Formula, Symmetry, Theory, Result
tetragonal Cu5Mg4Sc, No. 123, r2SCAN, bare intraband plasma frequency ħω_p 6.60 eV; smallest principal value of unscreened ħω_p 6.17 eV; position of the lowest plasmon resonance 12.65 eV; −ε′/ε″ (633 nm) 1.0; solar absorptance of an opaque sample 23 %; VLT (10 nm film) 29 %
WPd6Cu, P4/mmm, r2SCAN, bare intraband plasma frequency ħω_p 3.36 eV; smallest principal value of unscreened ħω_p 3.08 eV; position of the lowest plasmon resonance 22.11 eV; −ε′/ε″ (633 nm) 0.16; solar absorptance of an opaque sample 33 %; VLT (10 nm film) 10 %
monoclinic KSb2O8P, No. 15, r2SCAN, m_h* (∥ c) 4.8 m₀; m_h* along b 7.4 m₀
La2HgI6, P-31m, r2SCAN+rVV10, La 5d orbital occupancy per atom 1.7; La 4f orbital occupancy per atom 0.2; normalized first moment of the occupied La 4f projected density of states about the VBM -2.02 eV; Hg 5d orbital occupancy per atom 10; normalized first moment of the occupied Hg 5d projected density of states about the VBM -4.70 eV; I 5p orbital occupancy per atom 5.3